Calculated properties

We ran r2SCAN on Na4Pt2S2TeSe in Cm and found that its hole effective mass mh* harmonically averaged over directions is 0.947 m₀.
We ran LDA on trigonal Cd3Hg2ZnS6 in P3m1 (remark: doubtful: the gap is so narrow that the bands may be inverted) and found that its hole effective mass mh* harmonically averaged over directions is 0.138 m₀.
We ran HSE06 on monoclinic Y4N2Br3Cl3 in Cm and found that its hole effective mass mh* harmonically averaged over directions is 2.618 m₀ and its mixing enthalpy with respect to C2/m Y2NCl3 and C2/m Y2NBr3 is -0.222 meV atom⁻¹.
When orthorhombic Cu2ZnTiS2Se2 in Fmm2 is calculated with r²SCAN+SOC, the hole effective mass mh* harmonically averaged over directions is 0.963 m₀.
When Cu2AlGaCl8 in C2 is calculated with PBEsol (remark: doubtful), the hole effective mass mh* harmonically averaged over directions is 5.065 m₀.
When triclinic In4Al3GaO12 in P-1 is calculated with r²SCAN+rVV10 (remark: doubtful), the hole effective mass mh* harmonically averaged over directions is 2.736 m₀.
We ran LDA (VWN) on rhombohedral BaHfF6 in R-3m (remark: doubtful) and found that its hole effective mass mh* harmonically averaged over directions is 3.671 m₀.
When BeCd2ZnTe4 in R3m is calculated with SOGGA, the hole effective mass mh* harmonically averaged over directions is 0.224 m₀.
We ran SCAN on rhombohedral CdAl4As4Te in R3m and found that its hole effective mass mh* harmonically averaged over directions is 0.368 m₀.
When monoclinic Mg4BeCdTe6 in Cm is calculated with optPBE-vdW, the hole effective mass mh* harmonically averaged over directions is 0.439 m₀ and the mixing enthalpy with respect to P31m Be5CdTe6 and P31m Mg5CdTe6 is 15.06 meV atom⁻¹.
When tetragonal Cd4MgS4Te in I-4m2 is calculated with PBEsol (remark: doubtful), the hole effective mass mh* harmonically averaged over directions is 0.553 m₀.
We ran HSE12s on cubic Sr2RuInO6 in Fm-3m (remark: not the ground state) and found that its hole effective mass mh* harmonically averaged over directions is 1.855 m₀ and its highest spin moment of any atom is 1.915 μB.